Calculated properties

Formula; Space group; Case; Theory; Remark; Principal ²⁵Mg hyperfine value (smallest in size) [MHz]; Principal ²⁵Mg hyperfine value (middle in size) [MHz]; Principal ²⁵Mg hyperfine value (largest in size) [MHz]
MgO; Fm-3m; C on O's site, charge -1, spin 1/2, about D3d symmetry, nucleus: Mg with 5 O at 2.10 to 2.17 Å and 1 C at 2.11 Å, 2.11 Å from the atom with the most spin, mean of 6 alike; HSE06 hybrid DFT; the isotropic part lacks core polarization; -6.35; -6.43; -10.5